CdPbTe2 [Cm] by rev-vdW-DF2 -> mean distance from the Te site to its 5 nearest neighbours 3.132 Å
TeMoO6 [P21/m] by rVV10 -> mean distance from the Te site to its 5 nearest neighbours 1.967 Å